Calculated properties

Q: What does ωB97M-V//r2SCAN+rVV10 with a CCSD(T) cluster correction give for the reaction SiH4(g) + H* → SiH3* + H2(g) (exchange with a surface group; the molecule's Si atom gives one of its own H atoms to the leaving group, and takes the surface's) at a surface Ge atom on Ge(111)-H surface (periodic surface cell, 1.25 nm²) (remark: not checked against measurements)?
A: The activation energy from the adsorbed state is 2.57 eV, the apparent activation energy (TS relative to the separated reactants) is 2.39 eV, the Ea,rev (from adsorbed products) is 2.73 eV and the overall energy barrier including desorption (largest rise from any state to a later one) is 2.57 eV.

Task: estimate the transition-state theory on HSE06-D3(BJ)//r2SCAN+rVV10 result for the reaction O-H* + Ru(tmm)(CO)3 → O-Ru(CO)3(tmm·H)* (Ru(tmm)(CO)3 = tricarbonyl(trimethylenemethane)ruthenium) at a full inhibitor layer of aniline (bound by aniline + OH* → C6H6N* + H2O; 2.3 per nm²), less one molecule per cell, on monoclinic ZrO₂(1̄11), hydroxylated (4.5 bridging OH per nm²) (1.33 nm² surface unit cell, gas-phase pressure of 10 Pa) (remark: not checked against measurements; other bonds change too; with estimated vibrations).
Answer: common logarithm of the forward reaction rate coefficient (per second, from the adsorbed state) at 250 °C 2.0

Task: estimate the HSE06-D3(BJ)//r2SCAN+rVV10 result for bis(tert-butylimido)bis(dimethylamido)molybdenum adsorbed on a full inhibitor layer of acetylacetone (enol) (bound by Hacac + NH2* → C5H7O2* + NH3; 3.4 per nm²) on amorphous Si₃N₄ surface with 4.3 NH₂ nm⁻² and 4.3 NH nm⁻² (simulation cell cross-section 1.16 nm²) (remark: not checked against measurements; crowded by its periodic images; one patch of a glass that a learned potential made; the slab has a lower form).
Answer: molecular E_ads, negative for exothermic adsorption -0.89 eV

Task: estimate the r2SCAN+rVV10 result for SiMe3(OEt) adsorbed on amorphous Al2O3 with 7.2 OH per nm² (coverage 0.90 per nm², intact) (remark: one small patch, and a learned potential made the glass; the surface is metastable, as it has a lower form).
Answer: shortest O-Al bond length between adsorbate and surface 1.99 angstrom, largest change in Si-O bond length on adsorption 0.081 angstrom and largest change in C-O bond length on adsorption 0.044 angstrom

Task: estimate the r²SCAN result for a Zn atom (bonded to 3 O; to 4 O without the defect; 2.32 Å from the defect) at an O vacancy (charge 0; the missing O was bonded to 1 In, 1 Ga and 2 Zn; nearest metals Zn at 1.5 Å, Ga at 2.0 Å, Zn at 2.3 Å, In at 2.9 Å and Ga at 3.3 Å) in InGaZnO₄ with an amorphous structure (remark: not checked against measurements; a learned potential made the glass; with the core hole its sign may differ).
Answer: initial-state Zn 1s core-level binding energy shift relative to the Zn average in the defect-free film 1.21 eV and initial-state Zn 1s core-level binding energy shift relative to the same atom in the defect-free structure 0.75 eV

Q: What does optB88-vdW//rev-vdW-DF2 give for ZnF adsorbed on Mo(110) (remark: the same calculation in rev-vdW-DF2 missed its lab check; some starts fell apart, so it may be short-lived)?
A: The formation energy (reference species: Zn(s), HF(g), H₂(g)) is -1.47 eV.

Q: What does PBEsol ΔSCF on r2SCAN+rVV10 geometries give for a surface O atom (bonded to Si, and to Hf of the adsorbate; level with the adsorbate-free surface's top heavy atom) beside the adsorbed product of the step O-H* + HfCl4 → O-HfCl3* + HCl on Si(100)-(2×1) with every dimer capped by one OH and one H, the OH groups aligned on one side of the row (θ = 0.85 nm⁻²) (remark: its lab check passed, but had no case like this; the product may have lower forms)?
A: The O 1s binding energy (referenced to the vacuum level of the adsorbate-free surface, calibrated to one measured line) is 535.55 eV.

Q: What does rev-vdW-DF2//r2SCAN+rVV10 give for the removal of one surface atom as H2O(g) on previously adsorbate-free (110) face of rutile-structure TiO₂ loaded with 5.2 HBr per square nanometer (1.15 nm^2 surface supercell) (remark: not checked against measurements; an upper bound; sensitive to the slab's thickness)?
A: The lowest removal energy found among the sites, with any ligands supplied by the surface is 1.97 eV.

Task: estimate the ωB97M-V/SMD//B3LYP-D4 result for the first intermediate of Y–O bond scission in YCl₂(H₂O)-OY(OH)₂(H₂O) (Y₂O₃ cluster model) by H₃PO₄ in water (3 further explicit waters, etchant at 1 mol/L, a path on which the metal first binds the new group; at this point: with the bond whole and a new group other than water on the metal).
Answer: Wiberg bond index of the Y–O bond to the leaving group 0.42, IAO partial charge of the central Y 1.20 e and partial charge on the leaving oxygen from intrinsic atomic orbital analysis -0.81 e

Task: estimate the r²SCAN result for wurtzite ZnO alloyed with Li and B at 25% and 25% of the cation sites, respectively (single-domain, fully relaxed Zn₂₄Li₁₂B₁₂O₄₈ supercell, one special quasi-random structure) (remark: the same calculation in r2SCAN+rVV10 missed its lab check).
Answer: piezoelectric strain constant d33 16.0 pm/V, piezoelectric strain constant d31 -7.8 pm/V, piezoelectric strain constant d15 -8.2 pm/V and d33,f of a substrate-clamped film along the c axis 8.13 pm/V

Q: What does ωB97M-V//ωB97X-D3(BJ) give for the gas-phase abstraction Si(CH3)3(N(CH3)2) + CH3 → Si(CH2)(CH3)2(N(CH3)2) + CH4?
A: The ΔH of reaction at 298 K is -15.1 kJ mol⁻¹, the reaction Gibbs free energy (T = 100 °C, p = 1 bar) is -14.3 kJ mol⁻¹, the reaction Gibbs free energy (T = 200 °C, p = 1 bar) is -13.7 kJ mol⁻¹, the reaction Gibbs free energy (T = 300 °C, p = 1 bar) is -13.1 kJ mol⁻¹ and the reaction Gibbs free energy (T = 400 °C, p = 1 bar) is -12.3 kJ mol⁻¹.

Task: estimate the HSE06 on r2SCAN geometries result for an O atom (bonded to 2 In, 1 Ga and 1 Zn at 1.95 to 2.43 Å) in amorphous mixed oxide of indium, gallium and zinc in the atomic proportions 3:1:2 (non-defective cell, melt-quench realization 2) (remark: such values missed their lab check; a learned potential made the glass).
Answer: C_Q (e²qQ/h) of ¹⁷O 2.78 MHz

Q: What does rev-vdW-DF2 give for a parallel bilayer of HfS2 on ZrS2 sliding from AbC AbC to AbC BcA stacking (sites lettered from the bottom, anions in capitals, strained to a common lattice) (remark: not checked against measurements; sensitive to the choice of valence shells)?
A: The interlayer binding energy (in AbC AbC stacking) is 19.23 meV/Å², the sliding barrier (out of AbC AbC stacking) is 30.48 meV per unit cell, the sliding barrier per area (out of AbC AbC stacking) is 2.660 meV/Å², the sliding barrier (out of AbC BcA stacking) is 2.56 meV per unit cell and the peak interlayer shear stress (out of AbC AbC stacking) is 489 MPa.

Q: What does DD-r2SCAN give for a Vac_In center in CuAu-type In₀.₅Ga₀.₅As (net spin moment: 2 μB for charge -1, 1 μB for charge -2) (remark: from an extrapolated curve; such barriers missed their lab check, and real ones can be far lower)?
A: The classical barrier to hole trapping by the defect in charge state -2, from configuration-coordinate curves is 0.37 eV.

Task: estimate the ωB97M-V//ωB97X-D3(BJ) result for gaseous Fe(CO)4(NH3) (name: amminetetracarbonyliron) (remark: not checked against measurements; far from the other functionals; the double hybrid and the other functionals disagree).
Answer: adiabatic IE 6.40 eV

Q: What does PBEsol on r2SCAN+rVV10 geometries give for an anatase TiO₂ supercell of 8 formula units with 1 N and 1 F substituting for O (lowest arrangement found, stress-free, space group Cmm2, the ideal anatase cell's axes a ≤ b) (remark: not checked against measurements)?
A: The average nitrogen Born charge along a is -0.97 e, the average Born effective charge of N along the b axis is -6.29 e, the site-averaged BEC of N along c is -3.65 e, the average fluorine Born charge along a is -0.75 e, the average Born effective charge of F along the b axis is -3.17 e and the site-averaged BEC of F along c is -1.42 e.

Task: estimate the PBE0-D3(BJ)//ωB97X-D3(BJ) result for the reaction W(CO)₃(PH₃)(g) + e⁻ → W(CO)₃⁺(g) + PH₃(g) + 2e⁻ (remark: not checked against measurements).
Answer: thermochemical onset at 0 K 9.74 eV

Task: estimate the transition-state theory on ωB97M-V//r2SCAN+rVV10 result for the reaction AsH3(g) + H* → AsH2* + H2(g) (exchange with a surface group; the two bonds swap partners) at a surface Ge atom next to Ge on H-terminated Si(001)-(2×1) (periodic surface cell, 2.36 nm²) (remark: not checked against measurements).
Answer: base-10 logarithm of the per-site rate (s⁻¹, per free site) of barrier crossing from the gas at 1 Torr and 400 °C -13.0, base-10 logarithm of the per-site rate (s⁻¹, per free site) of barrier crossing from the gas at 1 Torr and 600 °C -9.2, base-10 logarithm of the per-site rate (s⁻¹, per free site) of barrier crossing from the gas at 1 Torr and 800 °C -6.8, base-10 logarithm of the per-site rate (s⁻¹, per free site) of barrier crossing from the gas at 1 Torr and 1000 °C -5.1 and log10[k(400 °C)/s⁻¹], starting from the adsorbed state -5.1

Task: estimate the transition-state theory on rev-vdW-DF2//r2SCAN+rVV10 result for the reaction OH* + BuSH → SBu* + H2O (BuSH = butanethiol) on GaN(0001) slab in which three of every four top gallium atoms carry OH and the fourth carries H₂O (1.05 nm² surface unit cell, gas-phase pressure of 10 Pa) (remark: this method missed its lab check on sticking probabilities; a lower path may exist; other bonds change too; the polar slab has an unscreened field; the slab has a lower form).
Answer: base-10 logarithm of the per-site net rate in s⁻¹ at 150 °C, assuming no competing reactions -9.2, base-10 logarithm of the per-site net rate in s⁻¹ at 250 °C, assuming no competing reactions -8.0, base-10 logarithm of the per-site net rate in s⁻¹ at 350 °C, assuming no competing reactions -7.1 and base-10 logarithm of the per-site net rate in s⁻¹ at 450 °C, assuming no competing reactions -6.5

Q: What does rev-vdW-DF2 give for adsorbed Si₃H₈ on Si/Ti-terminated Ti₅Si₃(0001) (remark: this method missed its lab check on binding energies; the program warned about an electronic state)?
A: The harmonic Gibbs free energy of adsorption at 10 Pa and 200 °C is -1.28 eV, the harmonic Gibbs free energy of adsorption at 10 Pa and 300 °C is -0.99 eV and the harmonic Gibbs free energy of adsorption at 10 Pa and 400 °C is -0.71 eV.

Task: estimate the GGA-PBEsol result for Hf₀.₅Zr₀.₅O₂:La (6.25 cat%) in the monoclinic P21/c phase with compensating V_O on 1.56% of sites (σ = 0, single SQS configuration, Hf₁₅Zr₁₅La₂O₆₃) (remark: not checked against measurements).
Answer: smallest pseudocubic lattice constant 5.134 angstrom, median of the three pseudocubic lattice parameters 5.235 angstrom and longest pseudocubic lattice parameter 5.294 angstrom

Q: What does r²SCAN give for an O atom (bonded to 4 In; 2.49 Å from the defect) at an O vacancy (charge +2; the missing O was bonded to 3 In; nearest metals In at 2.1 Å, In at 2.3 Å, In at 2.5 Å, In at 2.9 Å and In at 3.4 Å) in amorphous mixed oxide of indium, gallium and zinc in the atomic proportions 10:1:1 (remark: not checked against measurements; a learned potential made the glass; without the cell's charged background, about 0.2 eV higher per unit of positive charge; with the core hole its sign may differ)?
A: The initial-state O 1s core-level binding energy shift relative to the O average in the defect-free film is 0.52 eV and the initial-state O 1s core-level binding energy shift relative to the same atom in the defect-free structure is 0.61 eV.

Task: estimate the transition-state theory on r2SCAN+rVV10 result for the reaction C5H9O2* → C4H9* + CO2 at a full inhibitor layer of pivalic acid (bound by tBuCOOH → C5H9O2* + ½ H2; 3.8 per nm²) on bare Ru(0001) (1.57 nm² cell) (remark: this method missed its lab check on layers' densities and losses; a higher saddle may lie on the way; faster ways of decomposing weren't searched; other bonds change too; the loss may only thin the layer; with estimated vibrations).
Answer: base-10 logarithm of the per-site net rate in s⁻¹ at 150 °C, assuming no competing reactions -3.9, base-10 logarithm of the per-site net rate in s⁻¹ at 250 °C, assuming no competing reactions -0.6, base-10 logarithm of the per-site net rate in s⁻¹ at 350 °C, assuming no competing reactions 1.6 and base-10 logarithm of the per-site net rate in s⁻¹ at 450 °C, assuming no competing reactions 3.2

Task: estimate the HSE result for O vacancy near the amorphous HfO₂/amorphous InGa₃Zn₂O₈ interface (5.8 Å into the amorphous HfO2 from interface 1, total charge +2, reaction: H in the O vacancy + H on a nearby anion → the vacancy + H2) (remark: one path at one site in one model; not checked against measurements).
Answer: ΔE‡ (forward) 0.73 eV, reverse reaction barrier 0.37 eV and energy difference between final and initial states, E_f − Ei 0.37 eV